Calculated properties

C2 Ta1 V2 (space group R-3m, No. 166), interstitial oxygen atom
functional: r2SCAN
excess volume of the cell with one added O atom over the pristine cell: 3.7 Å^3
difference in total cell magnetic moment (with minus without one interstitial O atom): 0.00 μ_B